| crystal | space group | system | functional | remark | result |
|---|---|---|---|---|---|
| PdRhIr | P-3m1 | (10-10) facet, 4.7 Å film | BEEF-vdW | - | density of states within about 0.2 eV of the Fermi level 1.599 states/eV per atom |
| Sc6S5 | C2/m | - | GGA-PBEsol | - | bulk modulus 97 GPa |
| TiCrCN | P4mm | - | HSEsol | - | calculated band gap 0.0 eV |
| BiAg5Mg4 | P4/mmm | (110) facet, 4.8 Å film | r²SCAN | - | work function 3.8 eV |
| Ga3B2NP4 | R3m | (11-20) facet, 6.9 Å film | r2SCAN+SOC | - | ionization potential 5.5 eV |
| ZnNb3 | Pm-3n | neutral C at an interstitial site, 32-atom cell | SOGGA | - | density of states within about 0.4 eV of the Fermi level 1.067 states/eV per atom |
| Cd6K3Rb3As4P2 | C2/m | - | HLE17 | - | hole mass (harmonic mean over directions) 0.082 m_e |
| AgPd4Ca5 | P4/mmm | (101) facet, 3.4 Å film | r2SCAN+SOC | - | work function 3.1 eV |
| Mo2Na8N4SO3 | P1 | - | GGA-PBEsol | - | volume 16 Å³/atom |
| Al2GaN3 | - | film with its surfaces parallel to the (010) planes, about 14 Å thick ({110} on the underlying cubic axes), with In for the outermost Al | HSE | - | calculated smallest direct gap 2.572 eV |
| TaTi2Si6 | C222 | - | DFT-LDA | - | density of states within about 0.2 eV of the Fermi level 0.303 states/eV per atom |
| Ga4In4S3Se5 | P3m1 | - | HISS | - | calculated widest gap near the Fermi level 1.380 eV; calculated gap between filled and empty levels 1.380 eV |
| HgCd5Te6 | P31m | - | vdW-DF-cx | - | hole mass (harmonic mean over directions) 0.130 m_e |
| Ag3SO4F | P-43m | Na-on-Ag substitution, 1 in 12 | r²SCAN | - | calculated widest gap near the Fermi level 1.335 eV; calculated gap between filled and empty levels 1.335 eV |
| MoMgF6 | C2/m | O-on-F substitution (site 1 of 2), 1 in 24 | PBE0 | - | calculated gap between filled and empty levels 3.091 eV; net spin moment of the cell 7 μB; largest spin moment on one atom 1.278 μB |
| In8Mg3Ca3 | C2/m | neutral Ca self-interstitial, 28-atom cell | r2SCAN+SOC | - | density of states within about 0.4 eV of the Fermi level 0.361 states/eV per atom |
| TiIn2O5 | Cmcm | F-on-O substitution (2-fold site), 1 in 30 | GGA-PBEsol | - | calculated widest gap near the Fermi level 2.411 eV; calculated gap between filled and empty levels 0.000 eV |
| beta-MoB | - | (100) facet, 7.8 Å film | HSE | - | work function 4.4 eV |
| In5Ga3P4As4 | Cm | - | HSE | - | calculated band gap 1.0 eV |
| Al11RhCa | P-1 | neutral vacancy on the Al sublattice (next to 9 Al, 2 Ca and 1 Rh), 26-atom cell | GGA-PBEsol | - | density of states within about 0.4 eV of the Fermi level 0.378 states/eV per atom |
| Ta2WMoSe8 | P-6m2 | - | r2SCAN+rVV10 | - | density of states within about 0.4 eV of the Fermi level 0.353 states/eV per atom |
| Cs2HgSnTe4 | I-42m | - | r2SCAN+D3(BJ) | - | formation energy -0.7 eV/atom |
| Pt3MnO8 | R-3m | - | DFT-LDA | not the ground state | lowest optical phonon at the zone centre (negative if imaginary) 135.8 cm⁻¹ |
| K2SiP2 | Ibam | - | r²SCAN | - | shear modulus (Hill average) 14.08 GPa; Young's modulus (Hill average) 35.99 GPa; Poisson's ratio (Hill average) 0.278; longitudinal speed of sound in a polycrystal 4.720 km/s; transverse speed of sound in a polycrystal 2.615 km/s; elastic Debye temperature 288.6 K |